First-principles data

Compound; Space group; Theory; Calculated E_gap [eV]
KFeNp2S4; Cmcm; HSE06; 0.85